Computed values

Crystal, System, Method, Remark, Result
bulk diffusion of C in Rh, -, rev-vdW-DF2, the same calculation in r2SCAN missed its lab check, substitutional carbon energy relative to the most stable carbon state there 1.45 eV; energy of interstitial C above the most favourable C configuration there 0.00 eV
C diffusion along the Σ5 (310)[001] symmetric tilt grain boundary in fcc Au, -, RPBE, the same calculation in r2SCAN missed its lab check, substitutional carbon energy relative to the most stable carbon state there 0.17 eV; energy of interstitial C above the most favourable C configuration there 0.00 eV
C diffusion along the coincidence interface of Cu(111) with two sheets of graphene, "matched at 12:13 surface cells, rotated by 16.1°, graphene strained by -1.5% and -1.5%", RPBE+D4, the same calculation in r2SCAN missed its lab check; an idealized interface, substitutional carbon energy relative to the most stable carbon state there 0.67 eV
grain boundary diffusion of C along the Σ7 (321)[-111] symmetric tilt boundary in fcc Cu, -, RPBE, the same calculation in r2SCAN missed its lab check, substitutional carbon energy relative to the most stable carbon state there 0.29 eV; energy of interstitial C above the most favourable C configuration there 0.00 eV